Calculated properties

Task: estimate the GGA-PBEsol result for Ga2AlNP2 (Imm2).
Answer: CBM effective mass 0.11 m_0

Task: estimate the GGA-PBE result for LuScSi2O7 (C2) (on the lattice of YLuSi2O7).
Answer: CBM effective mass 2.72 m_0

Task: estimate the GGA-PBE result for LiTaO3 (C2/c).
Answer: CBM effective mass 2.50 m_0

Task: estimate the rSCAN result for BaPO3 (P21/c) (remark: doubtful).
Answer: CBM effective mass 2.82 m_0

Q: What does GGA-PBEsol give for β-BeO?
A: The CBM effective mass is 0.58 m_0.

Task: estimate the DFT-LDA result for PbHgSTe (R3m) (remark: doubtful: the gap is so narrow that the bands may be inverted).
Answer: CBM effective mass 0.39 m_0

Q: What does DFT-LDA give for InBAl2As4 (Pm) (remark: doubtful)?
A: The CBM effective mass is 0.25 m_0.

Task: estimate the GGA-PBE result for In6GaP7 (R3m).
Answer: CBM effective mass 0.07 m_0

Q: What does DFT-LDA give for TiSi2C3 (P3m1)?
A: The CBM effective mass is 0.93 m_0.

Q: What does PBE+D3(BJ) give for WCrO6 (Pm)?
A: The CBM effective mass is 1.73 m_0.

Task: estimate the GLLB-SC result for CaGa2PbO6 (R-3) (P = 3 GPa).
Answer: CBM effective mass 0.50 m_0

Q: What does GGA-PBE give for Al5InGa2Sb2As6 (Pm) (+1% axial strain in the [010] direction)?
A: The CBM effective mass is 0.07 m_0.